Within r2SCAN, HfScCu2Si2 in P2_1/m is found to have an average nearest-neighbor distance at the 16-coordinate Hf site of 3.006 Å.